We ran rev-vdW-DF2 on BrO$_3$Tl [R3m] and found that its E$_f$ is -0.28 eV atom⁻¹. Experiment gives BrO3Tl (phase not stated) a formation enthalpy of -136.4 kJ/mol (298 K).

When MgNiO$_4$Si [Imma] is calculated with r²SCAN+U, the net magnetization is 0.00 μB/atom.